Relaxed structures from a DFT study of an adlayer of Me-amd on Al-terminated NiAl(100)

They can include metastable forms and reference structures, such as a clean host or a free molecule. Learned potentials proposed many of the starting structures, and made any amorphous part.

A slab (Al48C20H45N10Ni36), relaxed in rev-vdW-DF2 with the first 48 atoms held:
159
Lattice="10.3862 0 0 -3.9947 9.5872 0 0 0 27.5" pbc="T T F"
Al 1.997 0.4 6
Al 5.992 1.198 6
Al -0.399 1.997 6
Al 3.595 2.796 6
Al 7.59 3.595 6
Al 1.198 4.394 6
Al 5.193 5.193 6
Al -1.198 5.992 6
Al 2.796 6.791 6
Al 6.791 7.59 6
Al 0.399 8.389 6
Al 4.394 9.188 6
Ni 0 0 7.44
Ni 3.995 0.799 7.44
Ni 7.989 1.598 7.44
Ni 1.598 2.397 7.44
Ni 5.593 3.196 7.44
Ni -0.799 3.995 7.44
Ni 3.196 4.794 7.44
Ni 7.19 5.593 7.44
Ni 0.799 6.392 7.44
Ni 4.794 7.19 7.44
Ni -1.598 7.989 7.44
Ni 2.397 8.788 7.44
Al 1.997 0.4 8.881
Al 5.992 1.198 8.881
Al -0.399 1.997 8.881
Al 3.595 2.796 8.881
Al 7.59 3.595 8.881
Al 1.198 4.394 8.881
Al 5.193 5.193 8.881
Al -1.198 5.992 8.881
Al 2.796 6.791 8.881
Al 6.791 7.59 8.881
Al 0.399 8.389 8.881
Al 4.394 9.188 8.881
Ni 0 0 10.321
Ni 3.995 0.799 10.321
Ni 7.989 1.598 10.321
Ni 1.598 2.397 10.321
Ni 5.593 3.196 10.321
Ni -0.799 3.995 10.321
Ni 3.196 4.794 10.321
Ni 7.19 5.593 10.321
Ni 0.799 6.392 10.321
Ni 4.794 7.19 10.321
Ni -1.598 7.989 10.321
Ni 2.397 8.788 10.321
Al 7.591 3.605 11.728
Al 5.193 5.179 11.712
Al -1.191 5.986 11.744
Al 2.784 6.771 11.713
Al 6.798 7.666 11.742
Al 4.416 9.235 11.748
Al 1.985 0.414 11.807
Al 6.011 1.183 11.759
Al -0.368 2.007 11.837
Al 3.561 2.747 11.761
Al 1.189 4.356 11.777
Al 0.391 8.379 11.751
Ni 7.205 5.734 13.146
Ni 4.837 7.225 13.141
Ni 5.532 3.106 13.202
Ni 3.226 4.656 13.216
Ni 2.378 8.777 13.235
Ni 4.013 0.762 13.279
Ni 8.027 1.705 13.312
Ni -0.846 4.029 13.323
Ni 0.714 6.349 13.255
Ni -1.603 7.974 13.262
Ni 0.103 0.131 13.498
Ni 1.635 2.294 13.506
Al 7.467 3.717 14.436
Al 5.223 5.211 14.406
Al 2.848 6.718 14.368
Al 4.384 9.228 14.443
Al 1.216 4.407 14.538
Al 6.724 7.623 14.631
Al 0.452 8.304 14.579
Al 5.975 1.164 14.653
Al 3.651 2.772 14.716
Al -1.326 6.034 14.726
Al 2.177 0.264 14.806
Al -0.367 2.126 14.907
H 7.587 2.133 16.365
H 7.993 3.867 16.501
N 6.521 7.275 16.515
H 4.525 7.845 16.473
N 0.505 8.088 16.49
N 5.713 1.254 16.603
N 4.18 3.005 16.557
H 4.514 5.093 16.649
N -1.836 6.144 16.641
H 2.517 7.467 16.637
H 1.337 6.159 16.731
N -1.397 9.407 16.683
N -0.769 2.491 16.776
H 3.117 9.311 16.759
C 8.218 2.835 16.905
H 0.747 0.713 17.016
H 2.838 4.573 16.996
H -0.166 4.93 16.954
C 1.52 7.199 17.035
C 4.987 2.18 17.247
C 3.892 4.308 17.151
C 7.462 6.661 17.242
C 5.335 7.761 17.218
C -0.404 8.709 17.254
C 6.543 0.38 17.428
C -0.903 5.483 17.541
C 1.615 0.383 17.599
H 5.49 8.769 17.647
H 7.852 2.892 17.943
H 7.274 0.931 18.032
C -0.079 2.716 17.973
N 1.014 3.4 18.012
H 4.976 7.082 18.019
H 2.018 1.253 18.135
H 1.619 7.207 18.126
H 1.967 9.345 18.111
H 4.139 4.398 18.215
H -1.403 4.76 18.196
H -0.363 6.182 18.195
H -2.746 9.234 18.33
C 5.066 2.32 18.736
C 7.266 6.518 18.72
C -0.344 8.682 18.764
H 8.949 1.353 19.015
H 6.631 5.639 19.002
H 3.637 0.123 19.15
H 5.53 3.277 19.073
H 6.723 7.372 19.143
H 5.591 1.495 19.223
C -0.682 2.115 19.237
H 4.052 2.382 19.154
H -1.224 8.182 19.188
H 0.542 8.184 19.164
C 1.582 3.673 19.326
H 2.367 4.438 19.253
H -2.182 6.394 19.267
H 3.105 8.117 19.503
H 0.116 1.638 19.827
H 2.035 2.777 19.799
H -1.134 2.876 19.896
N 4.136 6.364 19.938
H 0.822 4.046 20.038
C 3.294 7.452 20.364
N 5.612 4.698 20.497
H 2.292 7.13 20.74
C 4.754 5.646 20.878
H 7.029 3.249 20.977
H 3.724 8.098 21.16
C 6.355 3.959 21.49
H 7 4.59 22.139
H 5.727 3.346 22.173
C 4.491 5.925 22.355
H 3.422 6.101 22.539
H 5.023 6.835 22.682
H 4.819 5.104 23.001

A slab (Al48C24H54N12Ni36), relaxed in rev-vdW-DF2 with the first 48 atoms held:
174
Lattice="10.3862 0 0 -3.9947 9.5872 0 0 0 27.5" pbc="T T F"
Al 1.997 0.4 6
Al 5.992 1.198 6
Al -0.399 1.997 6
Al 3.595 2.796 6
Al 7.59 3.595 6
Al 1.198 4.394 6
Al 5.193 5.193 6
Al -1.198 5.992 6
Al 2.796 6.791 6
Al 6.791 7.59 6
Al 0.399 8.389 6
Al 4.394 9.188 6
Ni 0 0 7.44
Ni 3.995 0.799 7.44
Ni 7.989 1.598 7.44
Ni 1.598 2.397 7.44
Ni 5.593 3.196 7.44
Ni -0.799 3.995 7.44
Ni 3.196 4.794 7.44
Ni 7.19 5.593 7.44
Ni 0.799 6.392 7.44
Ni 4.794 7.19 7.44
Ni -1.598 7.989 7.44
Ni 2.397 8.788 7.44
Al 1.997 0.4 8.881
Al 5.992 1.198 8.881
Al -0.399 1.997 8.881
Al 3.595 2.796 8.881
Al 7.59 3.595 8.881
Al 1.198 4.394 8.881
Al 5.193 5.193 8.881
Al -1.198 5.992 8.881
Al 2.796 6.791 8.881
Al 6.791 7.59 8.881
Al 0.399 8.389 8.881
Al 4.394 9.188 8.881
Ni 0 0 10.321
Ni 3.995 0.799 10.321
Ni 7.989 1.598 10.321
Ni 1.598 2.397 10.321
Ni 5.593 3.196 10.321
Ni -0.799 3.995 10.321
Ni 3.196 4.794 10.321
Ni 7.19 5.593 10.321
Ni 0.799 6.392 10.321
Ni 4.794 7.19 10.321
Ni -1.598 7.989 10.321
Ni 2.397 8.788 10.321
Al 1.976 0.374 11.679
Al 5.944 1.189 11.729
Al 3.644 2.837 11.73
Al 7.628 3.6 11.714
Al 1.167 4.423 11.731
Al 5.178 5.182 11.758
Al -1.186 5.943 11.806
Al 2.786 6.801 11.754
Al 6.798 7.618 11.762
Al 0.398 8.39 11.754
Al 4.437 9.162 11.763
Al -0.408 1.991 11.928
Ni 7.857 1.51 13.137
Ni 1.726 2.44 13.068
Ni 3.86 0.808 13.178
Ni 5.728 3.2 13.221
Ni 7.165 5.568 13.234
Ni 4.8 7.126 13.234
Ni -1.563 7.955 13.236
Ni 2.414 8.81 13.194
Ni 3.081 4.854 13.257
Ni 0.808 6.491 13.332
Al 1.361 0.421 14.252
Ni -0.421 2.102 14.424
Al 7.985 3.541 14.388
Al 0.893 4.222 14.438
Al 3.581 2.803 14.534
Al 6.786 7.571 14.476
Al 5.944 1.199 14.557
Al 5.151 5.086 14.607
Al 2.855 6.922 14.634
Al 0.345 8.523 14.628
Al 4.702 9.341 14.561
Al -1.201 5.944 14.655
Ni -0.809 4.112 16.126
N 3.448 3.026 16.42
N 5.907 1.014 16.455
H 2.177 1.36 16.518
H 7.441 2.457 16.543
N 5.029 4.747 16.505
N 3.054 7.251 16.513
N 0.264 8.942 16.493
N 4.648 8.967 16.487
H -1.563 7.922 16.633
H 9.919 1.039 16.675
H 1.352 6.019 16.662
H 6.116 6.519 16.85
C 5.102 0.187 17.141
C 2.458 2.219 17.149
C 4.193 3.889 17.128
C 3.924 8.051 17.148
C 6.789 1.887 17.224
H 7.031 5.033 17.16
C 9.641 0.138 17.252
H 1.53 2.794 17.338
C 6.03 5.494 17.262
C 2.13 6.445 17.317
C -0.78 8.306 17.305
H 6.571 9.141 17.418
H 6.232 2.612 17.836
H 2.617 5.608 17.83
H 7.461 1.319 17.878
H -0.423 7.453 17.9
H -1.251 9.029 17.986
H 2.828 1.837 18.112
H 1.61 7.053 18.065
H 9.268 0.475 18.228
H 5.815 5.582 18.33
C 5.114 0.18 18.625
C 4.009 3.878 18.61
C 4.119 7.911 18.644
Al -0.883 4.438 18.758
H 2.934 3.891 18.867
H 5.191 7.883 18.887
H 3.655 7.001 19.034
H 1.169 8.738 18.999
H 4.173 0.587 19.083
H 5.927 0.752 19.074
H 4.391 2.961 19.091
H 4.472 4.733 19.099
H 3.687 8.768 19.184
H 0.975 0.586 19.547
H 8.186 2.052 19.665
N 7.804 4.853 19.829
H 6.292 3.392 19.948
N -0.72 6.054 19.892
H -2.194 8.655 19.949
N -0.385 3.042 19.974
H 1.219 6.791 20.044
C 1.616 0.107 20.307
N 2.823 0.872 20.435
C 9.004 2.072 20.399
N 1.542 4.2 20.4
H 9.403 1.044 20.474
C 6.666 4.259 20.5
C -1.895 5.795 20.472
H 5.824 4.966 20.619
C 0.26 6.883 20.564
H -0.034 7.946 20.587
C 0.659 3.336 20.81
H 3.121 5.479 20.893
H 1.001 0.003 21.225
C 2.596 4.603 21.313
H 8.54 2.315 21.372
N 4.717 1.532 21.529
H 3.353 3.807 21.459
H 6.918 3.901 21.514
C 3.551 0.885 21.556
H 0.443 6.553 21.602
H 6.974 6.676 21.715
C -2.351 6.391 21.77
H -1.762 7.266 22.052
C 0.676 2.751 22.205
H 0.205 1.763 22.26
H 2.227 4.91 22.311
H 6.495 1.986 22.518
H 1.7 2.669 22.583
H -2.264 5.637 22.571
C 5.518 1.524 22.729
C 3.099 0.2 22.842
H -1.927 9.419 22.798
H 0.115 3.418 22.885
H 5.727 0.507 23.13
H -0.238 8.933 23.076
H 5.072 2.099 23.57
H 3.175 0.89 23.695

A slab (Al48C24H54N12Ni36), relaxed in rev-vdW-DF2 with the first 48 atoms held:
174
Lattice="10.3862 0 0 -3.9947 9.5872 0 0 0 27.5" pbc="T T F"
Al 1.997 0.4 6
Al 5.992 1.198 6
Al -0.399 1.997 6
Al 3.595 2.796 6
Al 7.59 3.595 6
Al 1.198 4.394 6
Al 5.193 5.193 6
Al -1.198 5.992 6
Al 2.796 6.791 6
Al 6.791 7.59 6
Al 0.399 8.389 6
Al 4.394 9.188 6
Ni 0 0 7.44
Ni 3.995 0.799 7.44
Ni 7.989 1.598 7.44
Ni 1.598 2.397 7.44
Ni 5.593 3.196 7.44
Ni -0.799 3.995 7.44
Ni 3.196 4.794 7.44
Ni 7.19 5.593 7.44
Ni 0.799 6.392 7.44
Ni 4.794 7.19 7.44
Ni -1.598 7.989 7.44
Ni 2.397 8.788 7.44
Al 1.997 0.4 8.881
Al 5.992 1.198 8.881
Al -0.399 1.997 8.881
Al 3.595 2.796 8.881
Al 7.59 3.595 8.881
Al 1.198 4.394 8.881
Al 5.193 5.193 8.881
Al -1.198 5.992 8.881
Al 2.796 6.791 8.881
Al 6.791 7.59 8.881
Al 0.399 8.389 8.881
Al 4.394 9.188 8.881
Ni 0 0 10.321
Ni 3.995 0.799 10.321
Ni 7.989 1.598 10.321
Ni 1.598 2.397 10.321
Ni 5.593 3.196 10.321
Ni -0.799 3.995 10.321
Ni 3.196 4.794 10.321
Ni 7.19 5.593 10.321
Ni 0.799 6.392 10.321
Ni 4.794 7.19 10.321
Ni -1.598 7.989 10.321
Ni 2.397 8.788 10.321
Al -0.43 1.982 11.705
Al -1.219 6.001 11.698
Al 2.842 6.758 11.651
Al 0.392 8.44 11.69
Al 4.412 9.189 11.741
Al 1.982 0.391 11.787
Al 3.608 2.881 11.788
Al 7.53 3.567 11.798
Al 5.176 5.167 11.805
Al 6.803 7.586 11.765
Al 5.93 1.156 11.855
Al 1.319 4.391 11.936
Ni 0.783 6.487 13.049
Ni -0.829 4.046 13.064
Ni 2.496 8.601 13.078
Ni 1.523 2.282 13.216
Ni -1.54 7.988 13.163
Ni 6.321 9.535 13.169
Ni 7.848 1.533 13.296
Ni 7.208 5.641 13.292
Ni 4.9 7.246 13.346
Ni 5.677 2.965 13.522
Al 3.706 1.227 13.81
Ni 3.357 3.706 14.181
Al 2.804 6.136 14.215
Al -0.5 2.018 14.344
Al 0.579 8.383 14.433
Al 5.216 5.156 14.494
Al -1.074 5.981 14.465
Al 7.698 3.637 14.662
Al 4.133 9.137 14.676
Al 6.951 7.681 14.793
Ni 5.761 0.729 15.029
H 1.787 0.254 15.158
Al 1.755 2.795 15.612
Al 4.635 2.635 15.925
H -0.017 0.637 15.973
H 1.257 4.925 16.141
C 1.965 0.016 16.217
H 9.074 1.819 16.331
H -0.934 9.537 16.344
N -0.953 5.885 16.356
N 8.19 3.928 16.535
N -2.769 8.392 16.539
N 4.589 9.389 16.54
C 9.54 0.868 16.65
H 6.137 4.927 16.625
H 0.874 6.9 16.575
H -0.594 7.909 16.601
H 4.517 5.668 16.814
H 1.665 0.869 16.857
C -0.172 6.958 16.935
H 7.132 2.184 16.955
C -1.497 4.928 17.102
C 1.612 4.659 17.156
H 2.683 4.886 17.202
C 5.25 4.977 17.288
Al 1.833 9.352 17.257
N 1.301 3.254 17.419
C 7.661 2.982 17.5
N 4.705 3.654 17.537
N 3.159 7.884 17.494
H -0.427 1.075 17.648
C 4.256 8.665 17.603
H 1.068 5.302 17.84
C -2.682 8.082 17.887
H -0.146 7.001 18.032
H 8.441 2.526 18.125
H 6.939 3.469 18.16
H 5.661 5.507 18.151
H 2.593 0.26 18.355
N 7.135 7.031 18.407
H 3.537 6.063 18.455
C -1.358 4.887 18.588
C 2.949 6.97 18.608
H 6.213 1.906 18.737
H 1.896 6.713 18.683
C 1.059 3.015 18.76
C 4.366 3.28 18.821
C -1.899 8.985 18.798
H -0.867 3.954 18.873
C 4.942 8.773 18.918
H 5.817 9.421 18.906
N 3.737 2.159 18.997
H 8.036 4.867 19.045
H -0.814 5.735 19
N 0.348 1.999 19.167
H 5.248 7.771 19.211
N 1.777 9.542 19.239
H -1.125 8.4 19.323
H 2.337 4.675 19.412
C 6.397 1.233 19.57
H 3.221 7.379 19.588
H -2.568 9.376 19.578
H 7.489 1.186 19.726
H 4.229 9.121 19.674
C 1.528 4.045 19.775
H 4.603 5.217 19.83
C 7.248 6.91 19.856
H 5.95 4.091 20.038
C 4.852 4.159 19.962
H 0.703 4.698 20.088
H 6.727 6.005 20.196
H -2.102 6.85 20.224
N 0.629 7.764 20.25
C 3.446 1.639 20.311
C 1.473 8.757 20.327
H 3.816 0.612 20.391
H 2.362 1.557 20.447
H 6.8 7.76 20.408
H 5.956 1.706 20.458
C -0.083 1.945 20.55
H 1.876 3.54 20.683
H 9.857 0.96 20.757
H -0.867 2.703 20.762
H 4.434 3.849 20.923
H 3.849 2.203 21.171
H 0.706 2.102 21.31
H -0.417 6.257 21.256
H 7.069 0.083 21.537
C 0.377 6.994 21.452
C 2.159 9.081 21.649
H 1.262 6.42 21.8
H 2.418 8.149 22.172
H 5.476 0.055 22.315
H 0.035 7.61 22.307

A slab (Al48C24H54N12Ni36), relaxed in rev-vdW-DF2 with the first 48 atoms held:
174
Lattice="10.3862 0 0 -3.9947 9.5872 0 0 0 27.5" pbc="T T F"
Al 1.997 0.4 6
Al 5.992 1.198 6
Al -0.399 1.997 6
Al 3.595 2.796 6
Al 7.59 3.595 6
Al 1.198 4.394 6
Al 5.193 5.193 6
Al -1.198 5.992 6
Al 2.796 6.791 6
Al 6.791 7.59 6
Al 0.399 8.389 6
Al 4.394 9.188 6
Ni 0 0 7.44
Ni 3.995 0.799 7.44
Ni 7.989 1.598 7.44
Ni 1.598 2.397 7.44
Ni 5.593 3.196 7.44
Ni -0.799 3.995 7.44
Ni 3.196 4.794 7.44
Ni 7.19 5.593 7.44
Ni 0.799 6.392 7.44
Ni 4.794 7.19 7.44
Ni -1.598 7.989 7.44
Ni 2.397 8.788 7.44
Al 1.997 0.4 8.881
Al 5.992 1.198 8.881
Al -0.399 1.997 8.881
Al 3.595 2.796 8.881
Al 7.59 3.595 8.881
Al 1.198 4.394 8.881
Al 5.193 5.193 8.881
Al -1.198 5.992 8.881
Al 2.796 6.791 8.881
Al 6.791 7.59 8.881
Al 0.399 8.389 8.881
Al 4.394 9.188 8.881
Ni 0 0 10.321
Ni 3.995 0.799 10.321
Ni 7.989 1.598 10.321
Ni 1.598 2.397 10.321
Ni 5.593 3.196 10.321
Ni -0.799 3.995 10.321
Ni 3.196 4.794 10.321
Ni 7.19 5.593 10.321
Ni 0.799 6.392 10.321
Ni 4.794 7.19 10.321
Ni -1.598 7.989 10.321
Ni 2.397 8.788 10.321
Al 6.004 1.157 11.745
Al -0.385 1.999 11.741
Al 1.235 4.396 11.704
Al -1.241 6.014 11.687
Al 1.982 0.4 11.771
Al 3.604 2.799 11.78
Al 7.577 3.67 11.815
Al 5.306 5.209 11.838
Al 2.772 6.702 11.764
Al 6.785 7.59 11.802
Al 0.367 8.39 11.756
Al 4.379 9.218 11.771
Ni 8.078 1.765 13.208
Ni 5.595 3.041 13.246
Ni -0.734 4.03 13.154
Ni 0.573 6.398 13.214
Ni 4.682 7.244 13.166
Ni 2.326 8.558 13.205
Ni 0 0.096 13.338
Ni 3.942 0.747 13.289
Ni 1.58 2.388 13.259
Ni -1.619 8.069 13.343
Ni 3.547 4.776 13.366
Al 1.364 4.498 14.322
Ni 6.042 5.331 14.252
Al -1.875 5.821 14.259
Al 6.022 1.004 14.427
Al 6.626 7.614 14.539
Al 4.329 9.271 14.507
Al 3.651 2.756 14.637
Al 1.979 0.456 14.718
Al -0.397 2.195 14.674
Al 2.862 6.705 14.655
Al 0.4 8.267 14.688
Al 7.393 3.429 14.83
H 1.486 3.646 16.439
N -0.49 2.955 16.527
N 3.507 2.599 16.576
H 4.906 6.604 16.64
N 2.883 7.147 16.577
N 0.636 7.776 16.573
N 1.994 0.809 16.663
N 7.625 2.71 16.701
H 4.854 4.21 16.697
H -1.444 7.729 16.735
H 5.711 1.857 16.846
H -3.779 9.309 16.801
C 0.595 3.756 17.075
H 0.326 4.829 17.112
C 1.798 7.565 17.225
C 2.792 1.705 17.274
C 8.801 2.886 17.293
C 4.011 3.788 17.271
H 3.224 4.563 17.296
C 4.156 7.054 17.308
C -0.567 7.7 17.395
C 0.961 0.164 17.481
C 6.577 2.067 17.49
H 4.535 8.056 17.586
H 6.927 1.096 17.886
H -0.615 6.749 17.961
H 0.427 0.897 18.108
H 0.898 3.448 18.089
H -0.647 8.529 18.118
H -2.661 8.942 18.132
H 4.088 6.434 18.217
H 6.224 2.689 18.331
H 4.34 3.617 18.304
C 1.828 7.849 18.709
C 2.902 1.7 18.784
C 8.914 3.073 18.785
H 1.422 8.858 18.887
H -1.231 4.126 19.009
H 3.959 1.792 19.078
H 2.834 7.794 19.133
H 2.503 0.775 19.216
H -0.662 2.461 19.209
H 2.375 2.548 19.249
H 7.985 2.834 19.309
H 1.189 7.148 19.267
H 6.521 5.099 19.571
H 2.302 5.152 19.616
H 8.674 0.025 20.069
C 2.673 4.96 20.637
N 4.117 4.991 20.637
C 6.753 5.258 20.639
H 5.389 0.701 20.806
H 7.845 5.235 20.768
H 6.382 6.268 20.893
H 2.215 4.011 20.975
H 0.386 2.31 21.107
C 8.868 0.034 21.156
H 9.956 0.053 21.298
H 2.253 5.763 21.278
C 4.771 4.199 21.437
N 6.14 4.236 21.487
H 2.354 8.968 21.518
H 4.481 8.68 21.564
C 5.929 0.38 21.717
C 8.216 1.234 21.776
H 3.481 2.492 21.822
N 8.855 2.389 22.041
N 6.933 1.342 22.102
C -0.096 2.538 22.076
H 0.142 3.581 22.323
C 4.089 3.223 22.379
H 5.178 0.277 22.516
Al 7.262 3.273 22.643
H -0.943 6.058 22.585
H 0.382 1.901 22.844
H 4.804 2.667 22.996
H 3.409 3.759 23.059
H -2.28 6.938 23.349
C -1.58 6.091 23.481
N 8.122 4.829 23.624
H -0.924 6.325 24.337
N 6.863 3.271 24.521
C 7.547 4.41 24.743
H 5.77 1.612 25.12
C 6.205 2.519 25.56
H 5.384 3.083 26.041
C 7.602 5.075 26.084
H -2.138 5.958 26.082
H 6.899 2.196 26.358
H 6.591 5.382 26.391
H 7.966 4.37 26.846
